Computed values

MACE-MPA-0 (machine-learned potential) gives the orthorhombic intermetallic Au₆Cu₅ (0 0 1) surface (space group Immm, orthorhombic) (5.9 Å thick layer) a γ_surf of 0.92 J/m2.
r²SCAN predicts that the (10-10) surface of Hf2TiAl3 (space group P63/mmc) (4.6 Å film) has a γ_surf of 1.78 J/m2.
r²SCAN gives the (10-10) surface of MgScPt (space group P-62m) (6.1 Å film) a γ_surf of 1.35 J/m2.
HSE06 gives the orthorhombic indium bismuth telluride In₂BiTe (0 0 1) surface (space group Cmcm, orthorhombic) (9.2 Å thick layer) (remark: doubtful: it includes the strain energy of another functional's geometry) a γ_surf of 0.23 J/m2.
HSE06 gives the rhombohedral AlBAs₂ (112̄0) surface (space group R3m, rhombohedral) (3.7 Å thick layer) (remark: doubtful: it includes the strain energy of another functional's geometry) a γ_surf of 0.49 J/m2.
PET-MAD-S 1.6 (machine-learned potential) predicts that the orthorhombic intermetallic Ta₂Rh₃ (1 0 0) surface (space group Fdd2, orthorhombic) (9.4 Å thick layer) has a γ_surf of 2.42 J/m2.
PBEsol gives the cubic intermetallic Pd₃Ag (1 1 1) surface (space group Pm3̄m, cubic) (4.5 Å thick layer) a γ_surf of 1.52 J/m2.
MEAM (force field) gives the tetragonal intermetallic NiPt (0 0 1) surface (space group I4₁/amd, tetragonal) (5.7 Å thick layer) a γ_surf of 2.14 J/m2.
PBEsol predicts that the (100) surface of PrSF (space group P4/nmm) (3.9 Å film) has a γ_surf of 0.58 J/m2.
HSE06 gives the tetragonal lanthanum yttrium antimonide La₂YSb₂ (1 0 1) surface (space group P4/mbm, tetragonal) (7.7 Å thick layer) (remark: doubtful: it includes the strain energy of another functional's geometry) a γ_surf of 1.17 J/m2.
PBEsol predicts that the (10-10) surface of LuAuIn (space group P-62m) (20.0 Å film) has a γ_surf of 1.43 J/m2.
r2SCAN+D3(BJ) predicts that the (001) surface of GeSiO4 (space group P-421m) (11.2 Å film) (remark: doubtful: it includes the strain energy of another functional's geometry) has a γ_surf of 3.05 J/m2.
LDA gives the tetragonal SrH₄N₂ (1 1 0) surface (space group I4₁/amd, tetragonal) (7.7 Å thick layer) (remark: doubtful: it includes the strain energy of another functional's geometry) a γ_surf of 0.47 J/m2.
LDA gives the (100) surface of CaNiCN (space group P4/nmm) (5.1 Å film) (remark: doubtful: it includes the strain energy of another functional's geometry) a γ_surf of 1.74 J/m2.
r2SCAN+SOC gives the hexagonal titanium tin bismuth nitride Ti₄SnBiN₂ (112̄0) surface (space group P6̄m2, hexagonal) (8.0 Å thick layer) a γ_surf of 1.29 J/m2.
r²SCAN gives the tetragonal intermetallic Mg₃Sc₄Hf (1 1 0) surface (space group P4/mmm, tetragonal) (6.8 Å thick layer) a γ_surf of 1.23 J/m2.
r²SCAN gives the tetragonal Ga₄GeSb₂Te (1 0 0) surface (space group I4̄2m, tetragonal) (9.0 Å thick layer) a γ_surf of 0.82 J/m2.
HSE03 gives the orthorhombic zirconium molybdenum silicide ZrMoSi (0 0 1) surface (space group Pnma, orthorhombic) (8.2 Å thick layer) (remark: doubtful: it includes the strain energy of another functional's geometry) a γ_surf of 2.64 J/m2.
PET-OMat-S (machine-learned potential) predicts that the tetragonal intermetallic Ir₂PdGa₃ (1 1 0) surface (space group P4/mmm, tetragonal) (10.3 Å thick layer) has a γ_surf of 1.16 J/m2.
HSE06 gives the (100) surface of TiAg4 (space group I4/m) (16.1 Å film) (remark: doubtful: it includes the strain energy of another functional's geometry) a γ_surf of 1.54 J/m2.
PBEsol gives the tetragonal yttrium gold telluride Y₅AuTe₄ (0 0 1) surface (space group I4/m, tetragonal) (9.1 Å thick layer) a γ_surf of 0.60 J/m2.
PBEsol gives the rhombohedral intermetallic Au₆Cu₇ (101̄1) surface (space group R3̄m, rhombohedral) (4.2 Å thick layer) a γ_surf of 1.35 J/m2.
MACE-MPA-0 (machine-learned potential) gives the (100) surface of Ta2AlO6 (space group P42/mnm) (9.3 Å film) a γ_surf of 0.99 J/m2.
PBEsol+U gives the (010) surface of SrV2O6 (space group C2/m) (5.4 Å film) (remark: doubtful: it includes the strain energy of another functional's geometry) a γ_surf of 0.60 J/m2.